formula; system; functional; remark; result
Ge-doped wurtzite Al₀.₇₅Sc₀.₂₅N with Ge on 12.5% of cation sites and charge-compensating vacancies on 4.17% of cation sites; fully relaxed, one Al₂₈Sc₁₂Ge₆N₄₈ SQS, uniform switching through the layered hexagonal (P6_3/mmc) structure; r²SCAN+rVV10; not checked against measurements; "transition-state energy for polarization switching, relative to the initial polar state 154.7 meV per formula unit; energy of the switched state relative to the initial state, with the dopant sites unchanged 8.9 meV per formula unit; half of the polarisation reversal 2P_s along the c-axis 112.8 μC/cm²"
polar Pca2₁ ZrO₂ containing La on 6.25% of cation sites together with compensating O-site vacancies on 1.56% of O sites; no applied stress, one quasirandom Zr₃₀La₂O₆₃ supercell, single-domain homogeneous reversal by way of the T phase (P4_2/nmc); r²SCAN+rVV10; not checked against measurements; "transition-state energy for polarization switching, relative to the initial polar state 47.1 meV per formula unit; energy of the switched state relative to the initial state, with the dopant sites unchanged 40.2 meV per formula unit; half of the polarisation reversal 2P_s along the c-axis 45.4 μC/cm²"
polar orthorhombic (Pca21) HfO₂ with V on 3.12% of the cation sites and N on 1.56% of the anion sites; zero external stress, single Hf₃₁VO₆₃N SQS cell, concerted ferroelectric switching by O migration across the cation layers via Pbcm; r²SCAN+rVV10; not checked against measurements; "transition-state energy for polarization switching, relative to the initial polar state 159.6 meV per formula unit; energy of the switched state relative to the initial state, with the dopant sites unchanged 0.1 meV per formula unit; half of the polarisation reversal 2P_s along the c-axis 69.7 μC/cm²"
Ti-substituted Pca2₁ HfO₂, 6.25% of cation sites; (111) film with εxx = εyy = +1% in the film plane, one Hf₃₀Ti₂O₆₄ SQS supercell, homogeneous reversal, former spacer layers carrying the polarization afterwards and former polar layers acting as spacers; r²SCAN+rVV10; not checked against measurements; "transition-state energy for polarization switching, relative to the initial polar state 61.7 meV per formula unit; energy of the switched state relative to the initial state, with the dopant sites unchanged 0.0 meV per formula unit; half of the polarisation reversal 2P_s along the c-axis 50.2 μC/cm²; projection of the spontaneous electric polarisation onto the film normal 29.0 μC/cm²"
polar Pca2₁ Hf₀.₅Zr₀.₅O₂ containing Gd on 6.25% of cation sites together with compensating O-site vacancies on 1.56% of O sites; (111) layer under equibiaxial strain of +3%, one Hf₁₅Zr₁₅Gd₂O₆₃ special quasi-random cell, domain-wall-free polarization reversal through the tetragonal phase; HSE06 on r²SCAN+rVV10 geometries; not checked against measurements; transition-state energy for polarization switching, relative to the initial polar state 19.1 meV per formula unit
wurtzite AlN with Mg on 4.17% of the cation sites and Si on 4.17% of the cation sites; stress-free, one quasi-random Al44Mg2Si2N48 cell, lowest unconstrained path found for polarization reversal in 48 formula units; r²SCAN+rVV10; not checked against measurements; transition-state energy for polarization switching, relative to the initial polar state 91.5 meV per formula unit
polar orthorhombic (Pca21) HfO2 with Bi on 12.5% of the cation sites and compensating vacancies on 3.12% of the O sites; stress-free, one quasi-random Hf28Bi4O62 cell, lowest unconstrained path found for polarization reversal in 32 formula units; r²SCAN+rVV10; not checked against measurements; transition-state energy for polarization switching, relative to the initial polar state 33.1 meV per formula unit
Sc-doped wurtzite AlN with Sc on 41.7% of cation sites; (0001)-oriented film at +3% epitaxial strain, biaxial, one Al₂₈Sc₂₀N₄₈ special quasirandom structure, uniform switching through the hexagonal layered (h-BN-type) phase; r²SCAN+rVV10; not checked against measurements; "transition-state energy for polarization switching, relative to the initial polar state 29.5 meV per formula unit; energy of the switched state relative to the initial state, with the dopant sites unchanged -1.4 meV per formula unit"
polar Pca2₁ ZrO₂ containing Sc on 6.25% of cation sites together with compensating O-site vacancies on 1.56% of O sites; (001) film with εxx = εyy = 0% in the film plane, one Zr₃₀Sc₂O₆₃ SQS supercell, homogeneous reversal, former spacer layers carrying the polarization afterwards and former polar layers acting as spacers; DFT (PBEsol); not checked against measurements; "transition-state energy for polarization switching, relative to the initial polar state 35.6 meV per formula unit; energy of the switched state relative to the initial state, with the dopant sites unchanged 13.0 meV per formula unit; half of the polarisation reversal 2P_s along the c-axis 49.8 μC/cm²"
ZrO₂:(Y,Nb) in the polar Pca2₁ phase, on 3.12% and 3.12% of cation sites respectively; cell relaxed to zero stress, single Zr₃₀YNbO₆₄ SQS, lowest-energy polarization inversion path found with no imposed uniformity, 32 f.u.; r2SCAN meta-GGA; not checked against measurements; transition-state energy for polarization switching, relative to the initial polar state 31.8 meV per formula unit
polar Pca2₁ ZrO₂ containing Sr on 3.12% of cation sites together with compensating O-site vacancies on 1.56% of O sites; (001) epitaxial film, +2% biaxial strain, alloy modeled by one Zr₃₁SrO₆₃ SQS, polarization reversal of 32 formula units along the lowest path found without constraints; DFT (PBEsol); "not checked against measurements; the path passes a structure below both polar states; its saddle is one of uniform reversal"; transition-state energy for polarization switching, relative to the initial polar state 17.1 meV per formula unit
Y-doped wurtzite Al₀.₆₇Sc₀.₃₃N with Y on 8.33% of cation sites; (0001) epitaxial film, -2% biaxial strain, alloy modeled by one Al₂₈Sc₁₆Y₄N₄₈ SQS, polarization reversal of 48 formula units along the lowest path found without constraints; DFT-LDA; not checked against measurements; transition-state energy for polarization switching, relative to the initial polar state 74.6 meV per formula unit
polar orthorhombic (Pca21) HfO2 with Er on 12.5% of the cation sites and compensating vacancies on 3.12% of the O sites; stress-free, one quasi-random Hf28Er4O62 cell, uniform polarization reversal with oxygen crossing the cation planes, through Pbcm; r²SCAN+rVV10; not checked against measurements; "transition-state energy for polarization switching, relative to the initial polar state 182.1 meV per formula unit; energy of the switched state relative to the initial state, with the dopant sites unchanged 21.3 meV per formula unit; half of the polarisation reversal 2P_s along the c-axis 69.8 μC/cm²"
orthorhombic Pca2_1 Hf₀.₅Zr₀.₅O₂ with Gd and Ga on 3.12% and 3.12% of the cation sites and compensating V_O on 1.56% of the O sites; cell relaxed to zero stress, single Hf₁₅Zr₁₅GdGaO₆₃ SQS, lowest-energy polarization inversion path found with no imposed uniformity, 32 f.u.; DFT-LDA; not checked against measurements; transition-state energy for polarization switching, relative to the initial polar state 29.0 meV per formula unit
polar orthorhombic (Pca21) Hf₀.₅Zr₀.₅O₂ with Ta on 3.12% of the cation sites and N on 1.56% of the anion sites; unstressed, a single quasi-random Zr₁₆Hf₁₅TaO₆₃N supercell, uniform P reversal in which polar and spacer layers trade places; HSE06 on r²SCAN+rVV10 geometries; "not checked against measurements; may be too low, as this method's own top may lie elsewhere; another path to the same state is lower"; transition-state energy for polarization switching, relative to the initial polar state 48.3 meV per formula unit
polar orthorhombic (Pca21) HfO2; (001) film at -3% biaxial strain, uniform polarization reversal with the polar and spacer layers swapping roles; RPA@r²SCAN on r²SCAN+rVV10 geometries; not checked against measurements; transition-state energy for polarization switching, relative to the initial polar state 85.6 meV per formula unit